{"formula": "clean (100) surface of TiN", "case": "tetrakis(dimethylamido)molybdenum adsorbed on a full inhibitor layer of acetylacetone (enol) (bound by Hacac → C5H7O2* + ½ H2; 3.4 per nm²), less one molecule per cell,, 1.78 nm² surface unit cell", "xc": "r2SCAN+rVV10", "shortest distance from the molecule's H to the surface's Ti [Å]": 2.77, "height of the precursor's Mo above the undisturbed layer's top heavy atom [Å]": 2.2, "net Bader charge of the adsorbed molecule [e]": 0.05}